TiRuS3 in P6_322
functional: r²SCAN+rVV10
crystal density: 4.86 g/cm3
E_hull (compound itself excluded from the hull): 150 meV/atom
cohesive energy per atom: 5.19 eV atom⁻¹
D(E_F): 0.48 per eV per atom